Computed values

monoclinic AgYS₂ in No. 10
functional: DFT-r2SCAN
electron DOS mass mde: 1.5 m_0
effective density of states in the conduction band at room temperature: 4.6e+19 cm^-3
E_CB2 − E_CB1: 0.20 eV
effective mass of holes: 0.73 m_0
mh* (DOS): 1.1 m_0
effective DOS Nv (T = 300 K): 2.9e+19 cm^-3

tetragonal Zn₅AgNi₄ in No. 123
functional: DFT-r2SCAN
plasma frequency ωp: 6.21 eV
root mean square (RMS) electron velocity on the Fermi surface: 7.63 ×10⁵ m/s
electrical resistivity times electron MFP: 10.7 ×10⁻¹⁶ Ω m²
minimum plasma frequency: 5.63 eV
largest intraband plasma frequency: 7.24 eV
ρλ product along the best axis: 8.91 ×10⁻¹⁶ Ω m²

monoclinic NiTaSe₂ in No. 14
functional: r²SCAN+rVV10
D(EF) with spin-orbit interaction: 0.27 per eV per atom

monoclinic RuCuCa₂O₆ in No. 14
functional: r²SCAN shifted to the HSE06 gap
calculated absorption onset energy minus bandgap: 0.35 eV
direct absorption onset at α = 10 μm⁻¹: 1.50 eV
direct absorption coefficient at 589 nm: 44 per μm
limiting efficiency of a 0.5-micrometre-thick solar cell based on the direct absorption spectrum: 22.4 %

monoclinic Ga₂Cu₈Mn in No. 12
functional: DFT-r2SCAN
plasma frequency ωp: 5.08 eV
root mean square (RMS) electron velocity on the Fermi surface: 6.59 ×10⁵ m/s
electrical resistivity times electron MFP: 13.5 ×10⁻¹⁶ Ω m²
minimum plasma frequency: 4.22 eV
largest intraband plasma frequency: 5.84 eV
ρλ product along the best axis: 10.7 ×10⁻¹⁶ Ω m²

trigonal Al₂VTi₃C₂ in No. 156
functional: DFT-r2SCAN
Ti 3d electron count per atom (filled states): 2.8
centroid of the occupied Ti 3d PDOS (EF = 0): -2.27 eV
V 3d electron count per atom (filled states): 3.8
centroid of the occupied V 3d PDOS (EF = 0): -2.33 eV
Al 3p electron count per atom (filled states): 2.3
centroid of the occupied Al 3p PDOS (EF = 0): -2.74 eV

orthorhombic GaRh₂ in No. 62
functional: DFT-r2SCAN
DOS(EF): 0.59 per eV per atom

Pt4Cu in R-3m
functional: DFT-r2SCAN
formation energy from the elements: -0.07 eV atom⁻¹

cubic SnRhNiMn in No. 216
functional: DFT-r2SCAN
Mn 3d electron count per atom (filled states): 5.5
centroid of the occupied Mn 3d PDOS (EF = 0): -3.19 eV
Ni 3d electron count per atom (filled states): 8.9
centroid of the occupied Ni 3d PDOS (EF = 0): -2.25 eV
Rh 4d electron count per atom (filled states): 8.6
centroid of the occupied Rh 4d PDOS (EF = 0): -3.02 eV

Cs2KMg2H7 in I4/mmm
functional: DFT-r2SCAN
energy separation between the two highest valence bands: 0.14 eV

monoclinic Pt₂Ir₂Rh₄W in No. 12
functional: DFT-r2SCAN
elastic stiffness constant C44: 181 GPa
elastic stiffness constant C55: 167 GPa
elastic stiffness constant C66: 205 GPa
elastic stiffness constant C15: 3.2 GPa
elastic stiffness constant C25: -0.1 GPa
elastic stiffness constant C35: 2.1 GPa

rhombohedral Dy₂SiAt₂ in No. 166
functional: r²SCAN+rVV10
electron DOS mass mde: 1.5 m_0
effective density of states in the conduction band at room temperature: 4.8e+19 cm^-3
E_CB2 − E_CB1: 2.62 eV
effective mass of holes: 0.67 m_0
mh* (DOS): 1.4 m_0
effective DOS Nv (T = 300 K): 4.1e+19 cm^-3